DFT results

Within ωB97M-V/SMD//B3LYP-D4, aqueous Si-H bond oxidation with AcOOH as the oxidant in the Si(SiH3)(SnH3)(OH)-H cluster used to model SiGeSn (microsolvated by 3 additional H2O, c(etchant) = 1 mol/L, oxidation in multiple steps) (remark: this method missed its lab check) is found to have an electronic energy change from the separated reactants to the first intermediate (adduct) of 1.0 kJ/mol, a TS2 electronic energy (2 × H transfer, vs. free reactants) of 15.0 kJ/mol, a relative electronic energy of the second intermediate (adduct, separated reactants set to zero) of -21.5 kJ/mol and an electronic energy of the third transition state relative to the separated reactants (H-O forms, Si-H breaks, O-O breaks and 3 H transfers) of 48.2 kJ/mol.